Computed values

Formula	Symmetry	Theory	Result
Nb2Zr2CN	#99	PET-OMat-S (machine-learned potential)	heat of formation -0.63 eV per atom
Ta2TiSi2Ge4	#5	r2SCAN meta-GGA	crystal density 9.088 g/cc; nearest-neighbor distance averaged over all atoms 2.624 Å; unit cell dimension a 4.867 Å; length of lattice vector b 8.470 Å; unit-cell parameter c 6.706 Å; cell angle beta (conventional cell) 90.11 degrees